- carbon [Fd-3m], Al-Sn pair (Al_C–Sn_C), charge 0, spin 1/2, about Cs symmetry, nucleus: C with 4 C at 1.48 to 1.59 Å, 2.3 Å from the atom with the most spin, mean of 2 alike: PBEsol on HSE06 geometries isotropic ¹³C hyperfine coupling a 32.0 MHz, axial ¹³C hyperfine coupling b (A∥ = a + 2b) 1.70 MHz, net spin on the atom (in its Voronoi cell) 0.020 electrons
- 4H-silicon carbide, P-O pair (P_C–O_i), 4H polytype, charge 0, spin 1/2, on the quasi-cubic site of C, about C1 symmetry, nucleus: C with 4 Si at 1.86 to 1.90 Å, 5.4 Å from the atom with the most spin: PBEsol on HSE06 geometries (remark: this charge is never the stable one; probably depends on the cell's size; sensitive to the k-mesh; rough, as it's sensitive to the k-mesh) isotropic ¹³C hyperfine coupling a 46.5 MHz, axial ¹³C hyperfine coupling b (A∥ = a + 2b) 0.85 MHz